DFT results

Q: What does r2SCAN, at 300 K with vibrations give for CoNi3Si8 (space group Pm-3m)?
A: The volume at 300 K with vibrations by r2SCAN is 12.92 Å³ per atom.

Task: estimate the r2SCAN, at 300 K with vibrations result for monoclinic MgSb4O9 (space group P2/c, No. 13).
Answer: volume at 300 K with vibrations by r2SCAN 13.38 Å³ per atom